DFT results

| compound | space group | case | theory | result |
|---|---|---|---|---|
| hafnon (HfO4Si) | - | substitutional K on the Si site | r²SCAN | d_min(K–O), q = +3 2.34 Å; off-center displacement of K (charge state +3) 1.28 Å; d_min(K–O), q = +2 2.30 Å; off-center displacement of K (charge state +2) 1.47 Å; d_min(K–O), q = +1 2.27 Å; off-center displacement of K (charge state +1) 1.47 Å |
| orthorhombic O2Zr | Pca21 | substitutional K on the Zr site | HSE | d_min(K–O), q = +1 2.44 Å; off-center displacement of K (charge state +1) 0.48 Å |